Computed values

crystal	symmetry	case	method	γ_surf [J m⁻²]
TiVFe6	P4/mmm	(111) surface	r2SCAN	2.6